DFT results

Formula  System  Theory  Remark  F dissociation energy to interstitial F 3.7 Å into a-Al2O3, E_F at the VBM of a-InGaZn4O7 [eV]  E_b (positive if bound) vs. interstitial F 3.7 Å into amorphous Al2O3, E_F at mid-gap of amorphous InGaZn4O7 [eV]  E_bind (> 0 if bound) relative to interstitial F 3.7 Å into amorphous Al2O3, E_F at CBM (a-InGaZn4O7) [eV]
O-deficient site (V_O) with added F close to the a-Al2O3/a-InGaZn4O7 interface  at a depth of 0.7 Å in amorphous Al2O3 from interface 1  r2SCAN meta-GGA  one site in one model; includes a wider rearrangement of the stack; a lower structure may be missing; not checked against measurements  1.66  1.66  1.66